Calculations on rutile-phase TiO2 containing 1 Mg in place of Ti and 1 vacant O site per 8 formula units (lowest arrangement found, (110) film clamped to the lattice of MoO2, space group P1, the ideal rutile cell's axes a ≤ b) with r2SCAN+rVV10 (remark: this method missed its lab check; for one orientation of the dopants; the cell is polar, so this may be a frozen ferroelectric's response; r2SCAN+rVV10 missed a lab check of how strain shifts anatase's soft mode; undoped rutile TiO2 comes out much too soft) yield an ω_soft (E ∥ a) of 117 cm-1, a wavenumber of the soft transverse optical phonon polarised along b of 117 cm-1, a soft-mode frequency along the c axis of 160 cm-1, a fraction of the a-axis ionic permittivity due to the soft mode of 0.20, a soft-mode share of the b-axis lattice permittivity of 0.14 and a c-axis soft-mode contribution normalized to the c-axis ionic dielectric constant of 0.26.